Crystal & Symmetry & Case & Functional & Remark & Result \\
\hline
Ti2ZnAl & P4/mmm & (110) surface, 7.9 Å film & LDA & - & average DOS within approximately ±0.2 eV of the Fermi level 1.199 states/eV per atom \\
RuPt & P4/mmm & (110) surface, 5.7 Å film & WC+SOC & - & average DOS within approximately ±0.2 eV of the Fermi level 1.396 states/eV per atom \\
(100) LaGe surface & Cmcm & 6.8 Å film & HSE06 & - & average DOS within approximately ±0.2 eV of the Fermi level 0.701 states/eV per atom \\
(001) Mo₂Nb₆Hf surface & C2/m & 9.3 Å film & PBEsol & - & average DOS within approximately ±0.2 eV of the Fermi level 1.019 states/eV per atom \\
ZnHfMg & - & slab cut parallel to the (100) plane, about 8 Å thick, with In for the outermost Mg & PBEsol & - & average DOS within approximately ±0.2 eV of the Fermi level 0.768 states/eV per atom \\
ZrMoSi & Pnma & (010) surface, 3.5 Å film & r2SCAN & - & average DOS within approximately ±0.2 eV of the Fermi level 0.681 states/eV per atom \\
(112̄0) SnInCu₆ surface & P6̄m2 & 8.1 Å film & PBEsol & doubtful & average DOS within approximately ±0.2 eV of the Fermi level 0.330 states/eV per atom \\
(0001) Sn₃Ni surface & P6₃/m & 4.0 Å film & HSE06 & - & average DOS within approximately ±0.2 eV of the Fermi level 0.734 states/eV per atom \\
HfMoN2 & P-6m2 & (11-20) surface, 5.9 Å film & r2SCAN & - & average DOS within approximately ±0.2 eV of the Fermi level 0.566 states/eV per atom \\
(112̄0) CuMgS₂ surface & P3m1 & 3.8 Å film & MGGAC & - & average DOS within approximately ±0.2 eV of the Fermi level 0.660 states/eV per atom \\
(110) AlRu₄Ti₅ surface & P4/mmm & 6.5 Å film & HSE06 & - & average DOS within approximately ±0.2 eV of the Fermi level 0.542 states/eV per atom \\
NiRu₃Y₄ & - & slab cut parallel to the (100) plane, about 7 Å thick ({110} on the underlying cubic axes) & PBEsol & - & average DOS within approximately ±0.2 eV of the Fermi level 1.053 states/eV per atom \\
LaAu & Pnma & - & HSE06 & - & average DOS within approximately ±0.2 eV of the Fermi level 0.623 states/eV per atom \\
Ca2In2Bi3 & - & (001) film, about 10 Å thick ({0001} on the underlying hexagonal axes), with Cd for the outermost In & LDA & - & average DOS within approximately ±0.2 eV of the Fermi level 0.610 states/eV per atom \\
MgZrSb & P4/nmm & (100) surface, 10.8 Å film & LDA & - & average DOS within approximately ±0.2 eV of the Fermi level 0.530 states/eV per atom \\
(100) Ni₂CaSiAs surface & I4mm & 6.0 Å film & HSE06 & - & average DOS within approximately ±0.2 eV of the Fermi level 0.341 states/eV per atom \\
TiZr₂HfN₄ & P3m1 & - & PBEsol & - & average DOS within approximately ±0.2 eV of the Fermi level 0.281 states/eV per atom; G_VRH 155.3 GPa; modulus of elasticity (Hill average) 391.0 GPa; c11 515.0 GPa; c12 147.8 GPa; c13 134.9 GPa \\
Ru₂BaGe₂ & Fddd & - & r2SCAN & - & average DOS within approximately ±0.2 eV of the Fermi level 0.267 states/eV per atom \\
Ir₂Zr₂La & I4/mmm & - & PBEsol & - & average DOS within approximately ±0.2 eV of the Fermi level 0.734 states/eV per atom; G_VRH 33.94 GPa; modulus of elasticity (Hill average) 94.00 GPa; c11 191.8 GPa; c12 107.5 GPa; c13 111.2 GPa \\
(100) NiTi₂P surface & P2₁/m & 9.1 Å film & N12 & - & average DOS within approximately ±0.2 eV of the Fermi level 1.188 states/eV per atom \\
AuAgIn & I4mm & (110) surface, 10.1 Å film & MVS & - & average DOS within approximately ±0.2 eV of the Fermi level 0.285 states/eV per atom \\
(110) PdCoLaSb₂ surface & P4/nmm & 6.8 Å film & HSE06 & - & average DOS within approximately ±0.2 eV of the Fermi level 0.466 states/eV per atom \\
Co3Pt4Ni2 & C2/m & (100) surface, 7.8 Å film & HSE06 & - & average DOS within approximately ±0.2 eV of the Fermi level 0.282 states/eV per atom; spin polarisation of the electronic states near the Fermi level 1.87 %; highest spin magnetic moment among all atomic sites 2.562 μ_B \\
(101̄1) In₃Mg₂ surface & R3̄m & 11.5 Å film & r2SCAN+rVV10 & - & average DOS within approximately ±0.2 eV of the Fermi level 0.387 states/eV per atom \\
Cu₅Ni₄Co & C2/m & - & PBEsol & - & average DOS within approximately ±0.2 eV of the Fermi level 1.022 states/eV per atom; spin polarisation of the electronic states near the Fermi level -61.55 %; highest spin magnetic moment among all atomic sites 1.692 μ_B \\
NiCuMg₂Ge₂ & - & slab cut parallel to the (010) plane, about 12 Å thick ({001} on the underlying tetragonal axes), with Zn for the outermost Mg & HSE06 & - & average DOS within approximately ±0.2 eV of the Fermi level 0.363 states/eV per atom \\
(110) TiZr₃Hf₄ surface & Pmn2₁ & 10.6 Å film & r2SCAN+SOC & - & average DOS within approximately ±0.2 eV of the Fermi level 1.283 states/eV per atom \\
Mo₂TaS₆ & Cm & freestanding sheet, 1 layer & r2SCAN+D3(BJ)-ATM & - & average DOS within approximately ±0.2 eV of the Fermi level 0.279 states/eV per atom \\
Al₃Zr₂ & Fdd2 & - & N12 & - & average DOS within approximately ±0.2 eV of the Fermi level 0.577 states/eV per atom \\
(101̄1) Ir₆Nb₇ surface & R3̄m & 8.9 Å film & LDA & - & average DOS within approximately ±0.2 eV of the Fermi level 1.036 states/eV per atom \\
(110) CuMn₄Ti₅ surface & P4/mmm & 8.4 Å film & r2SCAN & doubtful & average DOS within approximately ±0.2 eV of the Fermi level 0.837 states/eV per atom; spin polarisation of the electronic states near the Fermi level -42.96 %; highest spin magnetic moment among all atomic sites 3.414 μ_B \\
(0001) Al₄Cu₂Ag surface & R3̄m & 15.3 Å film & PBEsol & doubtful & average DOS within approximately ±0.2 eV of the Fermi level 0.312 states/eV per atom \\